Au4Cu2O3 (P-3m1, #164)
functional: r2SCAN
D_calc: 13.24 g/cm3
energy relative to competing phases: 35 meV atom⁻¹
E_coh: 3.69 eV per atom
D(EF): 0.24 per eV per atom

Mn4NaKAs2Te2 (Amm2, #38)
functional: r2SCAN+rVV10
D_calc: 4.53 g/cm3
energy relative to competing phases: 29 meV atom⁻¹
E_coh: 3.38 eV per atom

SnMoO3 (P21/c)
functional: r2SCAN+rVV10
D_calc: 6.12 g/cm3
energy relative to competing phases: 31 meV atom⁻¹
E_coh: 5.45 eV per atom
D(EF): 0.11 per eV per atom

WTaCaC (Cmcm, #63)
functional: r2SCAN
D_calc: 8.67 g/cm3
energy relative to competing phases: 34 meV atom⁻¹
E_coh: 6.72 eV per atom
D(EF): 0.54 per eV per atom

MnFeIn2O6 (Pc)
functional: r2SCAN
D_calc: 6.42 g/cm3
energy relative to competing phases: 65 meV atom⁻¹
E_coh: 4.78 eV per atom

Mn2Cr2Mo (I4/mmm, #139), non-spin-polarized
functional: r2SCAN+rVV10
D_calc: 8.72 g/cm3
E_coh: 3.76 eV per atom
D(EF): 0.946 per eV per atom

RuCu2O5 (P21/c, #14)
functional: r2SCAN
D_calc: 6.30 g/cm3
energy relative to competing phases: 47 meV atom⁻¹
E_coh: 4.35 eV per atom
D(EF): 0.49 per eV per atom

Nb2MgSi (Pbcm, #57)
functional: r2SCAN
D_calc: 5.43 g/cm3
energy relative to competing phases: 82 meV atom⁻¹
E_coh: 5.22 eV per atom
D(EF): 0.59 per eV per atom

La3Li3As4 (I-43d, #220)
functional: r2SCAN
D_calc: 5.63 g/cm3
energy relative to competing phases: 274 meV atom⁻¹
E_coh: 3.97 eV per atom

Zr11P4S24 (C2/m, #12)
functional: r2SCAN+rVV10
D_calc: 3.61 g/cm3
energy relative to competing phases: 36 meV atom⁻¹
E_coh: 5.45 eV per atom

AgCd2(PO4)2 (I4cm)
functional: r2SCAN
D_calc: 3.96 g/cm3
energy relative to competing phases: 79 meV atom⁻¹
E_coh: 4.41 eV per atom

BiLaOSeS (P4/nmm, #129)
functional: r2SCAN
D_calc: 6.51 g/cm3
energy relative to competing phases: -2 meV atom⁻¹
E_coh: 4.85 eV per atom

La3O4 (P-3m1, #164)
functional: r2SCAN
D_calc: 6.41 g/cm3
energy relative to competing phases: 8 meV atom⁻¹
E_coh: 6.81 eV per atom
D(EF): 0.06 per eV per atom

Ba2GeO3 (P21/c, #14)
functional: r2SCAN
D_calc: 5.70 g/cm3
energy relative to competing phases: -2 meV atom⁻¹
E_coh: 5.28 eV per atom

Sn3Mn5Zr2 (P4mm, #99)
functional: r2SCAN
D_calc: 6.87 g/cm3
energy relative to competing phases: 109 meV atom⁻¹
E_coh: 3.90 eV per atom
D(EF): 0.40 per eV per atom

CoMnGe (P63mc, #186)
functional: r2SCAN
D_calc: 8.05 g/cm3
E_coh: 4.12 eV per atom
D(EF): 0.295 per eV per atom

CoBi2Te5 (P-1, #2)
functional: r2SCAN+rVV10
D_calc: 7.49 g/cm3
energy relative to competing phases: 36 meV atom⁻¹
E_coh: 3.03 eV per atom
D(EF): 0.22 per eV per atom

SrB2O5H2 (P2/c, #13)
functional: r2SCAN+rVV10
D_calc: 3.57 g/cm3
energy relative to competing phases: -7 meV atom⁻¹
E_coh: 5.77 eV per atom

Sr2Th4H13 (Pmm2)
functional: r2SCAN
D_calc: 7.27 g/cm3
energy relative to competing phases: 11 meV atom⁻¹
E_coh: 3.63 eV per atom
D(EF): 0.25 per eV per atom

Ti2Ba2Te5 (P-1, #2)
functional: r2SCAN
D_calc: 5.41 g/cm3
energy relative to competing phases: 38 meV atom⁻¹
E_coh: 4.14 eV per atom
D(EF): 0.30 per eV per atom

CsMgB3F12 (R-3, #148)
functional: r2SCAN
D_calc: 2.52 g/cm3
energy relative to competing phases: 9 meV atom⁻¹
E_coh: 5.12 eV per atom

InPd3Si4 (P-62m, #189)
functional: r2SCAN
D_calc: 6.54 g/cm3
energy relative to competing phases: 96 meV atom⁻¹
E_coh: 4.49 eV per atom
D(EF): 0.20 per eV per atom

V3Cr2GaSn2 (I4/m)
functional: r2SCAN
D_calc: 7.15 g/cm3
energy relative to competing phases: 93 meV atom⁻¹
E_coh: 3.84 eV per atom
D(EF): 0.57 per eV per atom

CrRuO5 (P-1)
functional: r2SCAN+rVV10
D_calc: 4.66 g/cm3
energy relative to competing phases: 53 meV atom⁻¹
E_coh: 4.98 eV per atom
D(EF): 0.26 per eV per atom

Sn2Mo3Ti (P3m1, #156)
functional: r2SCAN
D_calc: 7.35 g/cm3
energy relative to competing phases: 69 meV atom⁻¹
E_coh: 4.74 eV per atom
D(EF): 0.44 per eV per atom

ZnAg2SiO4 (Pc, #7), non-spin-polarized
functional: r2SCAN
D_calc: 5.97 g/cm3
E_coh: 4.51 eV per atom

CoCu2SbO5 (Cm, #8)
functional: r2SCAN+U+rVV10
D_calc: 6.26 g/cm3
energy relative to competing phases: 85 meV atom⁻¹
D(EF): 0.15 per eV per atom

ZrErSbO5 (C2/c, #15)
functional: r2SCAN+rVV10
D_calc: 7.12 g/cm3
energy relative to competing phases: 41 meV atom⁻¹

Ti2ZnBaN4 (Pmma, #51)
functional: r2SCAN
D_calc: 4.99 g/cm3
energy relative to competing phases: 151 meV atom⁻¹
E_coh: 5.15 eV per atom

Ta2AgYTe6 (P-1, #2)
functional: r2SCAN+rVV10
D_calc: 7.65 g/cm3
energy relative to competing phases: 61 meV atom⁻¹
E_coh: 4.55 eV per atom
D(EF): 0.32 per eV per atom

Sr2MoO4 (P21/c)
functional: r2SCAN+U
D_calc: 5.51 g/cm3
energy relative to competing phases: 60 meV atom⁻¹

CuVSi (Pnma, #62)
functional: r2SCAN
D_calc: 6.25 g/cm3
energy relative to competing phases: 67 meV atom⁻¹
E_coh: 4.72 eV per atom
D(EF): 0.33 per eV per atom